Simulation summary

| formula | symmetry | case | theory | remark | calculated Eg^dir [eV] | measured |
|---|---|---|---|---|---|---|
| Ca4SeTe3 | P-4m2 | - | B3LYP | - | 3.818 | - |
| SnGeSi4N8 | Pm | - | GFN1-xTB (tight binding) | - | 1.858 | - |
| W4S5Te3 | Pm | - | r²SCAN+rVV10 | - | 1.280 | - |
| NaIO2F2 | Cmcm | - | HSE06@PBE | - | 5.896 | - |
| Hf2ZnMgO6 | R3 | on the lattice of MgZnGe2O6 | HSE06@PBE | - | 6.656 | - |
| Mo3WS8 | Cm | +1% uniaxial strain along [001] | HSE03 | - | 1.878 | - |
| SnSi3O8 | P2/m | - | PBEsol | - | 2.982 | - |
| Al2LuYO6 | P-3m1 | +0.8% biaxial strain in the (0001) plane | PBE | - | 3.880 | - |
| ZrSe2 | - | two-dimensional (2D) nanosheet, +6% uniaxial strain in its plane, at right angles to a shortest lattice vector | WC | - | 0.681 | - |
| BiSbSeTe2 | - | two-dimensional (2D) nanosheet | PBE+D4 | - | 1.151 | - |
| Cd2SeTe | P2 | - | LDA | doubtful: the gap is so narrow that the bands may be crossed or inverted | 0.161 | - |
| perovskite SnBaO3 | - | started as R3m | HSE06@PBE | - | 2.946 | smallest direct gap 3.5 eV (cubic perovskite, approximate) |
| In2AlGaO6 | R3 | -2% biaxial strain in the (0001) plane | PBEsol | - | 2.072 | - |
| BaLiAs | P-6m2 | - | HSE06 | - | 1.226 | - |
| PbTl2O3 | Cmcm | on the lattice of Cs2PbO3 | HSE06 | - | 1.426 | - |
| Zn2Cd2S3Se | P3m1 | - | PBE0 | - | 3.019 | - |